Calculated properties

When NCCN(ads) → CCN(ads) + N(ads) on the Rh(211) surface is calculated with rev-vdW-DF2 (remark: this method missed its lab check), the intrinsic activation energy of the surface step, from the adsorbed reactant is 0.96 eV.